{"compound": "Ba3V4Ag3", "space_group": "R3m", "method": "r2SCAN meta-GGA", "cell volume per atom [A^3/atom]": 28.5}
{"compound": "AuGeSe3", "space_group": "P-1, No. 2", "method": "r2SCAN+rVV10", "cell volume per atom [A^3/atom]": 26.9}
{"compound": "Au2ZrTiO5", "space_group": "P1, No. 1", "method": "r2SCAN+U", "cell volume per atom [A^3/atom]": 13.8}
{"compound": "MgCoCuZn2As3", "space_group": "R3m, No. 160", "method": "r2SCAN+rVV10", "cell volume per atom [A^3/atom]": 17.2}
{"compound": "PtInSi2", "space_group": "P21/m, No. 11", "method": "r2SCAN meta-GGA", "cell volume per atom [A^3/atom]": 19.0}
{"compound": "ScFeRh2Al2", "space_group": "P4/mmm, No. 123", "method": "r2SCAN meta-GGA", "cell volume per atom [A^3/atom]": 14.1}
{"compound": "pyrochlore Gd2Mn2O7", "method": "r2SCAN+U", "cell volume per atom [A^3/atom]": 11.4}
{"compound": "ScNi2Pd4", "space_group": "Cmmm, No. 65", "method": "r2SCAN meta-GGA", "cell volume per atom [A^3/atom]": 14.2}
{"compound": "Cu2NiV2O8", "space_group": "C2/m, No. 12", "method": "r2SCAN+U", "cell volume per atom [A^3/atom]": 11.0}
{"compound": "Hf3In2Ga", "space_group": "Pbcm, No. 57", "method": "r2SCAN meta-GGA", "cell volume per atom [A^3/atom]": 20.7}
{"compound": "Zn2Nb2Se5", "space_group": "C2/m, No. 12", "method": "r2SCAN+rVV10", "cell volume per atom [A^3/atom]": 21.1}
{"compound": "BaFe2O3", "space_group": "I41/amd, No. 141", "method": "HSE06 hybrid DFT", "cell volume per atom [A^3/atom]": 15.5}